Computed values

According to DFT-PBEsol, rhombohedral Ag₃TaSSe₃ in R3m (-1% isotropic strain within the (112̄0) plane) has a mean electron mass of 0.46 m_e.
According to SCAN+rVV10, Ag2B2S2TeSe in C2 has a mean electron mass of 0.33 m_e.